DFT results

Within rev-vdW-DF2, trimethylindium (TMI) on pristine TiC(100) (coverage 0.82 per nm², intact) (remark: at best metastable, as a reacted form is lower in r2SCAN+rVV10) is found to have a minimum In-C distance between adsorbate In and surface C of 2.40 angstrom.